First-principles data

[r2SCAN+rVV10] CsHgI3 (#14): magnetic moment = 0.00 μB per atom
[r2SCAN+rVV10] Na2Ir(OH)6 (#2): volume = 8.9 Å³ per atom